First-principles data

| Compound | Symmetry | Method | Density of states effective mass for electrons [m_e] | N_c at 300 K [cm⁻³] | Spacing of the two lowest conduction bands in the spin channel of the CBM [eV] | Hole density-of-states effective mass [m_e] | Effective DOS N_v (T = 300 K) [cm⁻³] | ΔE to next VB (same spin) [eV] |
|---|---|---|---|---|---|---|---|---|
| Na3Y3MoO8 | C2/m | r2SCAN+U | 4.7 | 2.6e+20 | 0.96 | 18 | 2e+21 | 0.07 |